- Si(100)-(2×1), with one OH and one H on each dimer, and every OH on the same side of the row, surface O atom (bonded to H and Si, and to Hf of the adsorbate; donating an H bond to O; level with the adsorbate-free surface's top heavy atom) beside intact adsorbed HfI4, coverage 0.85 per nm²: r2SCAN on r2SCAN+rVV10 geometries atoms-in-molecules (AIM) charge on O in the ground state -1.50 e, Bader atomic charge q(O) in the core-hole final state, hole charge counted -0.99 e
- decomposition of adsorbed SiH3N(CH3)2 to adsorbed N(CH3)2 and adsorbed SiH3 on the W(110) surface: harmonic transition-state theory on r2SCAN+rVV10//rev-vdW-DF2 (remark: the same calculation in rev-vdW-DF2 missed its lab check on barriers; it probably has a faster way to split) log10 kf(200 °C) in s⁻¹ 8.6, log10 kf(300 °C) in s⁻¹ 9.5, log10 kf(400 °C) in s⁻¹ 10.1, log₁₀(k_−1/s⁻¹), reverse step, per site with θ = 1 for each reacting adsorbate, T = 300 °C 6.4, log10 of the reactive uptake coefficient per gas-surface collision at T = 300 °C 0.0
- a free-standing (001) film of 6 cation layers cut from monoclinic (P21/c) ZrO2, at +1.5% biaxial strain, bare: r2SCAN+rVV10 (remark: not checked against measurements) tension-positive in-plane stress of the strain-matched bulk in the direction of the 5.21 Å cell edge 5.53 GPa, σ22 for bulk material strained to match the film (axis 2 in-plane and perpendicular to the 5.21 Å cell edge, tension positive) 6.51 GPa, in-plane shear stress along the 5.21 Å cell axis (absolute value, bulk reference at the same strain) 0.00 GPa, σ_surf along the 5.21 Å cell vector (tension-positive convention) 2.12 N/m, surface stress perpendicular to the 5.21 Å cell edge (tensile positive) 2.58 N/m, surface shear stress magnitude along the 5.21 Å cell vector 5.19 N/m
- NbCl5 adsorbate on a hydroxylated monoclinic HfO2(-111) surface with terminal and bridging OH coverages of 2.3 and 2.3 per nm², respectively, molecular adsorption, coverage 0.76 nm⁻²: r2SCAN+rVV10 (remark: a bond of the surface opens) min. d(Cl–Hf), adsorbate Cl to surface Hf 2.60 angstrom, min. d(Nb–O), adsorbate Nb to surface O 1.86 angstrom, minimum H-bond length, surface O-H···Cl (H···acceptor distance) 2.19 angstrom, largest change in Nb-Cl bond length on adsorption 0.254 angstrom
- polar orthorhombic (Pca21) HfO2 with Ba on 3.12% of the cation sites and compensating vacancies on 1.56% of the O sites, (001) film at 0% biaxial strain, one quasi-random Hf31BaO63 cell, uniform polarization reversal with oxygen crossing the cation planes, through Pbcm: DFT (PBEsol) (remark: not checked against measurements) polarization reversal barrier 160.2 meV per formula unit, total energy change on polarization reversal with the dopant configuration frozen -0.1 meV per formula unit, half the switched polarization along c 64.9 μC/cm²
- zircon (ZrSiO4), Li_i defect: r2SCAN meta-GGA (remark: a lower state may be missing) number of unpaired electrons in the +1 charge state 0.0, number of unpaired electrons in the 0 charge state 1
- Ni3Sn4 (C2/m), r²SCAN geometry, b < c < a setting: HSE06 hybrid DFT Fermi velocity averaged over the Fermi surface 8.99 ×10⁵ m/s
- gas-phase reaction P(NHMe)3 → P(NHMe)2 + NHMe: ωB97M(2)//PBE0-D3(BJ) (remark: not checked against measurements) bond-breaking enthalpy at 298 K 328.0 kJ mol⁻¹
- wurtzite AlN with Si on 4.17% of the cation sites and C on 4.17% of the anion sites, stress-free, one quasi-random Al46Si2C2N46 cell, single domain: DFT (PBEsol) (remark: the same calculation in r2SCAN+rVV10 missed its lab check) piezoelectric tensor component d33 6.0 pm/V, piezoelectric tensor component d31 -2.5 pm/V, piezoelectric tensor component d15 -3.0 pm/V, d33,f (clamped film, along c) 4.52 pm/V
- reaction CF3SH(g) + e⁻ → CF3S⁺(g, rearranged) + H⁻(g) + e⁻, parent molecule: trifluoromethanethiol: r2SCAN-D4//ωB97X-D3(BJ) (remark: not checked against measurements) 0 K thermochemical limit for the reaction 12.36 eV
- decomposition of adsorbed CCC(C)O to adsorbed CCO and adsorbed C2 on the Ru(10-11) surface: optB88-vdW//rev-vdW-DF2 (remark: the same calculation in rev-vdW-DF2 missed its lab check) ETS − EIS, with the adsorbed reactant as initial state 0.60 eV
- delta-TiN, B_i migration, path: the lowest for long-range travel: RPBE (remark: a rival form or path lies close; not checked against measurements) volume of migration, defined as +∂Em/∂p 2.1 Å3, minimum ∂Em/∂ε_biax over orientations, (001) plane, tensile strain positive -142 meV/%, biaxial strain sensitivity of the activation energy for migration, (001) plane, tension positive, signed maximum over orientations -7 meV/%, smallest signed change in migration barrier per unit tensile strain over all orientations, uniaxial stress along [100] -58 meV/%, maximum strain derivative of the migration barrier over orientations, uniaxial stress along [100] (tensile strain positive) 52 meV/%